Computed values

| Crystal | Space group | System | Theory | Result |
|---|---|---|---|---|
| AlVC2 | P3m1 | -1% uniaxial strain along [0001] | GGA-PBEsol | cell parameter a 3.354 angstrom; unit cell dimension c 12.79 angstrom; density ρ 4.077 g/cm^3; average nearest-neighbour interatomic distance 1.963 angstrom; shortest C–X distance (X in the first shell) 1.889 angstrom; largest C–ligand distance in the first coordination shell 2.138 angstrom |
| InGa4P4Sb | R3m | -1% uniaxial strain along [0001] | GGA-PBEsol | cell parameter a 4.011 angstrom; unit cell dimension c 48.69 angstrom; density ρ 4.696 g/cm^3; average nearest-neighbour interatomic distance 2.391 angstrom; shortest In–X distance (X in the first shell) 2.493 angstrom; largest In–ligand distance in the first coordination shell 2.528 angstrom |